compound; space group; case; method; frequency below which heat is carried (50%) [cm-1]; frequency below which heat is carried (90%) [cm-1]
orthorhombic LiMgN; -; T = 300 K; DFT (r2SCAN); 127; 303
NiTiTeO6; P-31c; T = 600 K; r²SCAN+U; 72; 254
MgSb2O6; P42/mnm; T = 600 K; DFT (r2SCAN); 87; 228
MgHgO2; C2/c; T = 300 K; DFT (r2SCAN); 68; 203